formula	case	theory	remark	quadrupole coupling C_Q of ¹⁷O [MHz]
amorphous mixed oxide of indium, gallium and zinc in the atomic proportions 4:1:1	O atom (bonded to 2 In and 2 Ga at 1.90 to 2.27 Å), quenched structure 4, no defects	LAK on r2SCAN geometries	such values missed their lab check; a learned potential made the glass	4.03